{"compound": "La3Sb2As", "space_group": "Immm", "method": "r2SCAN+rVV10", "worst-axis resistivity scaling figure of merit ρ_0 × λ [×10⁻¹⁶ Ω m²]": 273}
{"compound": "Ni14GaSi", "space_group": "P4/mmm", "method": "r2SCAN", "worst-axis resistivity scaling figure of merit ρ_0 × λ [×10⁻¹⁶ Ω m²]": 11.5, "current spin polarisation P [%]": 52}
{"compound": "Mg14MnZn", "space_group": "Amm2", "method": "r2SCAN", "worst-axis resistivity scaling figure of merit ρ_0 × λ [×10⁻¹⁶ Ω m²]": 19.0, "current spin polarisation P [%]": 25}
{"compound": "Y6Si2SbTe3", "space_group": "C2/m", "method": "r2SCAN+rVV10", "worst-axis resistivity scaling figure of merit ρ_0 × λ [×10⁻¹⁶ Ω m²]": 49.7}